Calculated properties

PBEsol+D3(BJ) run on CsRbSnBr3I3 in C2 (remark: doubtful: it includes the strain energy of another functional's geometry) finished: energy of mixing from Cs2SnBr3I3 and Rb2SnBr3I3 in the Fmm2 structure = 0.626 meV/atom